Q: What does DFT (r2SCAN) give for C1 Pb1 Sn1 Ti1 (Pmm2, #25) (1 GPa)?
A: The density of states within about 0.2 eV of the Fermi energy is 0.541 states/eV per atom.

Task: estimate the DFT-LDA result for Ni3Zn (Pm-3m).
Answer: net magnetic moment μ 0.3 Bohr magnetons per atom

Task: estimate the PET-OMat-S+D3(BJ) (machine-learned potential) result for Al1 Au1 Se2 (Pmn2₁, #31) (-1.2% uniaxial strain parallel to [100]).
Answer: ΔE vs. the undeformed cell 0.754 meV per atom and σ (uniaxial, tension positive) -0.870 GPa

Q: What does HSE06@PBE give for a two-dimensional structure of ordered WS₀.₅Se₁.₅ (remark: doubtful)?
A: The VBM depth below vacuum is 5.2 eV.

Task: estimate the MACE-MPA-0 (machine-learned potential) result for Al1 As3 B1 In2 Sb1 (Cm, #8).
Answer: mean atomic volume 25 Å³ per atom

Q: What does DFT (PBEsol) give for In1 N2 Y1 (Pm, #6)?
A: The ρ is 7.165 g/cm3, the mean NN distance is 2.341 Å, the lattice parameter along the a axis is 5.845 Å, the unit-cell parameter b is 3.397 Å, the lattice constant c is 8.115 Å and the cell angle beta (conventional cell) is 90.15 °.

Q: What does optB88-vdW give for Nb3W2Si3 (P63/mcm) (remark: doubtful: it includes the strain energy of another functional's geometry)?
A: The heat of formation is -0.3 eV per atom.

Task: estimate the MACE-MPA-0 (machine-learned potential) result for MoRuSi (F-43m).
Answer: heat of formation -0.2 eV per atom